Within r2SCAN+rVV10 with HSE06 band edges, the aluminum vacancy in AlGaSb2 in P-4m2 is found to have a unpaired electrons (charge +3) of 0.00.

Magnesium incorporated on the copper sublattice in NbCu2AgSe4 in P-42m was studied in r2SCAN+rVV10 with HSE06 band edges (remark: further charges may be stable), where its unpaired electrons (charge -1) equals 2.